DFT results

Within HSE06, LiBaP7 [Ama2] is found to have a computed energy band gap of 2.12 eV.

Within r2SCAN, Hf2Ga [I4/mcm] is found to have a computed energy band gap of 0.00 eV. Measurements on it find a band gap of 0 eV (C16 (Al2Cu type), a metal, no gap).

Within HSE06, cubic HgCs<sub>2</sub>Te [Fm-3m, cubic] is found to have a computed energy band gap of 2.43 eV.

NaBiF4 [Pmmn] was studied in HSE06, where its computed energy band gap equals 5.81 eV.

trigonal ZrMg<sub>2</sub>I<sub>6</sub> [P-3m1, trigonal] was studied in r2SCAN+rVV10, where its computed energy band gap equals 0.08 eV.

rhombohedral NdNaSe<sub>2</sub> [R-3m, rhombohedral] was studied in HSE06 (remark: 4f levels left out), where its computed energy band gap equals 2.50 eV.

orthorhombic TaRbSe<sub>3</sub> [Cmc2<sub>1</sub>, orthorhombic] was studied in HSEsol, where its computed energy band gap equals 0.34 eV.

orthorhombic Mn<sub>2</sub>BiLaO<sub>6</sub> [Imm2, orthorhombic] was studied in PBE, where its computed energy band gap equals 0.00 eV.

CsLiSO4 [P63] was studied in DD-r2SCANH with spin-orbit coupling, where its computed energy band gap equals 9.96 eV.

Within HSE06, monoclinic KSiBO<sub>4</sub> [Cm, monoclinic] is found to have a computed energy band gap of 6.99 eV.

Within r2SCAN, monoclinic CuBaAgO<sub>4</sub> [C2/m, monoclinic] is found to have a computed energy band gap of 1.03 eV.

Within HSE06, Ba2ZnWO6 [Fm-3m] is found to have a computed energy band gap of 4.51 eV.

triclinic Fe<sub>2</sub>CuLiS<sub>4</sub> [P-1, triclinic] was studied in r2SCAN, where its computed energy band gap equals 0.98 eV.

triclinic Y<sub>4</sub>Rb<sub>3</sub>Sb<sub>3</sub>S<sub>12</sub> [P-1, triclinic] was studied in HSE06, where its computed energy band gap equals 2.49 eV.

Within HSE06, tetragonal CuAgBr<sub>2</sub> [P-42m, tetragonal] is found to have a computed energy band gap of 2.00 eV.

Within an optimally tuned hybrid with spin-orbit coupling, CaSbO2Cl [P21/m] is found to have a computed energy band gap of 5.62 eV.